Compound	Symmetry	Method	Result
Ir2SrSiAs	I4mm	r2SCAN	elastic constant C11 257 GPa; elastic constant C12 96.0 GPa; elastic constant C13 55.1 GPa; elastic constant C33 79.7 GPa; elastic constant C44 73.3 GPa; elastic constant C66 115 GPa
In11Sr3	Immm	r2SCAN	elastic constant C44 10.9 GPa; elastic constant C55 18.9 GPa; elastic constant C66 13.1 GPa